DFT results

rev-vdW-DF2 run on SiH3Br(ads) on TaSi2(10-12) with Si termination (remark: this method missed its lab check) finished: adsorption energy (negative if bound) = -0.36 eV, formation energy (against SiH4(g), HBr(g) and H2(g)) = -1.09 eV